tetragonal Ba2 Mo2 N4 Sn1 (space group No. 128); r2SCAN; theoretical density: 6.37 g/cm³; formation energy with respect to competing phases: 30 meV per atom; energy of cohesion: 4.99 eV/atom; DOS(E<sub>F</sub>): 0.28 per eV per atom
trigonal Mo2 N4 Zn3 (space group No. 156); r2SCAN; theoretical density: 7.47 g/cm³; formation energy with respect to competing phases: 27 meV per atom; energy of cohesion: 4.23 eV/atom; DOS(E<sub>F</sub>): 0.10 per eV per atom
monoclinic Cu1 Mo1 S6 Te2 (space group No. 6); r²SCAN+rVV10; theoretical density: 4.12 g/cm³; formation energy with respect to competing phases: 79 meV per atom; energy of cohesion: 3.64 eV/atom; DOS(E<sub>F</sub>): 0.16 per eV per atom
monoclinic Ni1 Se5 Y2 Zn1 (space group No. 8), spin polarization neglected; r²SCAN+rVV10; theoretical density: 5.22 g/cm³; energy of cohesion: 4.60 eV/atom; DOS(E<sub>F</sub>): 0.187 per eV per atom
InTaF6 (space group R-3); r2SCAN; theoretical density: 5.23 g/cm³; formation energy with respect to competing phases: -65 meV per atom; energy of cohesion: 5.06 eV/atom
trigonal Li1 Mn1 O4 Rh1 (space group No. 152); r²SCAN+U; theoretical density: 5.28 g/cm³; formation energy with respect to competing phases: 5 meV per atom
triclinic C1 O6 Zr2 (space group No. 2); r²SCAN+rVV10; theoretical density: 4.28 g/cm³; formation energy with respect to competing phases: 39 meV per atom; energy of cohesion: 7.04 eV/atom
triclinic Ag2 O5 Sb1 Sc1 (space group No. 2); r²SCAN+rVV10; theoretical density: 6.12 g/cm³; formation energy with respect to competing phases: 77 meV per atom; energy of cohesion: 4.79 eV/atom
orthorhombic Lu2 O5 V1 (space group No. 62); r²SCAN+U; theoretical density: 7.92 g/cm³; formation energy with respect to competing phases: 2 meV per atom
CrSn2O6 (space group P-421m); r²SCAN+U+rVV10; theoretical density: 6.38 g/cm³; formation energy with respect to competing phases: 36 meV per atom; DOS(E<sub>F</sub>): 0.04 per eV per atom
triclinic Cu2 Ir1 O5 Sr2 (space group No. 2); r2SCAN; theoretical density: 6.97 g/cm³; formation energy with respect to competing phases: 102 meV per atom; energy of cohesion: 4.88 eV/atom
orthorhombic B1 Re1 Ta1 (space group No. 51); revTPSS; theoretical density: 17.00 g/cm³; DOS(E<sub>F</sub>): 0.37 per eV per atom